Computed values

- Bi2Sb2Se3Te3 [Cm], (010) surface, 8.4 Å film: WC calculated band gap 1.1 eV
- Ge$_3$Si$_2$C [Cm], (0 1 0) surface plane, 3.6 Å thick layer: GGA-PBEsol surface energy 0.9 J/m2
- NiPtGeSi [Pmn2$_1$], (1 0 0) surface plane, 7.1 Å thick layer: GGA-PBE calculated band gap 0.0 eV
- CrNaS$_2$ [P$\bar{3}$m1]: PBE+U largest spin moment on one atom 3.115 μB [measured: CrNaS2 (R-3m): ordered moment 2.48 μB (for Cr, powder neutron diffraction)]